First-principles data

When manganese in an interstitial position (Mn$_{i}$) in α-bismuth selenide is calculated with r2SCAN+rVV10 with HSE06 band edges (remark: a lower state may be missing; a further charge may be stable; this method missed its lab check), the highest stable charge state is 2 e and the minimum stable charge q$_{min}$ is 1 e.

When a surface Hf atom (bonded to 5 O and N, and to F of the adsorbate; 1.2 Å below the adsorbate-free surface's top heavy atom; one of 2 alike) beside reacted MoF6 (split into F5Mo (on O) and F (on Hf)) on aminated m-HfO$_2$(001) with 3.8 bridging NH$_2$/nm² and 3.8 bridging OH/nm² (coverage 0.95 per nm²) is calculated with HSE06 ΔSCF on r2SCAN+rVV10 geometries (remark: its lab check passed, but had no case like this; the surface is metastable, as it has a lower form; its calibration, in a metal, may not carry over; other products may be lower; less sure for a transition metal in a compound), the BE(Hf 4f7/2) relative to E$_{vac}$ of the surface prior to adsorption (single-line experimental calibration) is 20.65 eV.

We ran LAK on r2SCAN geometries on S-doped InSb (F-43m, 4.5×10²⁰ cm⁻³, 3.12% of Sb sites substituted) (periodic array of neutral dopants, at the undoped r2SCAN+rVV10 lattice, no spin-orbit coupling) (remark: not checked against measurements) and found that its rigid-band Fermi level above the CBM of the pristine host at the same electron density is 0.861 eV and its rigid-band DOS at E$_F$ of the host at the same n-type carrier concentration is 2.7e+21 per eV per cm³.

When splitting of SiH$_2$(CH$_3$)$_2$* into co-products SiH$_2$CH$_3$* and CH$_3$* on the (111) face of platinum is calculated with optB88-vdW//rev-vdW-DF2 (remark: the same calculation in rev-vdW-DF2 missed its lab check; the path may rise further; it probably has a faster way to split; only an estimate, as no saddle converged; a reactant or product has no intact minimum; further bonds break past the saddle), the apparent activation energy relative to the gas-phase reactant is -0.20 eV.

When aqueous-phase Si–N bond breaking by HF in silicon nitride modeled by the Si(NH$_2$)$_3$-NH$_2$ cluster (no further explicit waters, etchant at 1 mol/L, an alternative to the lowest path found, associative path) is calculated with ωB97M-V/SMD//B3LYP-D4 (remark: this method missed its lab check; ωB97M-V's Si-N barriers are far below those from measured etch rates), the Gibbs free energy barrier at 25 °C (largest rise from the reactants or any preceding minimum) is 32.4 kJ mol⁻¹.

When SiF$_3$CH$_3$ adsorbed on silicon-terminated ZrSi$_2$(021) (lattice axes c < a < b) is calculated with rev-vdW-DF2, the ΔZPVE on adsorption is 0.01 eV, the net Bader charge of the adsorbate is -0.07 e, the work function change upon adsorption at one adsorbate per 0.92 nm² is -0.01 eV and the ω$_{max}$ of the adsorbate (harmonic) is 3037 1/cm.

We ran hybrid DFT (HSE06) on an O atom (bonded to 2 Si at 1.61 to 1.62 Å with an angle of 136°; 3.6 Å from the defect's centre; 0.3 Å into the Si from the interface) at B on Si's site with added H (charge 0; 3.5 Å into the Si from the interface) in a stack of SiO$_2$-on-silicon system with (001) substrate orientation (remark: one small model of the interface) and found that its ground-state O partial charge from intrinsic atomic orbitals is -0.92 e.

We ran transition-state theory on RPBE with r2SCAN+rVV10's prefactor on Mg adatom at a close-packed Cu(100) step (remark: the same calculation in r2SCAN+rVV10 missed its lab check on barriers) and found that its k$_{edge}$ per path for hopping along the step foot (T = 25 °C) is 3e+09 s⁻¹, its k$_{edge}$ per path for hopping along the step foot (T = 100 °C) is 1.3e+10 s⁻¹, its k$_{edge}$ per path for hopping along the step foot (T = 250 °C) is 6.4e+10 s⁻¹ and its k$_{edge}$ per path for hopping along the step foot (T = 400 °C) is 1.6e+11 s⁻¹.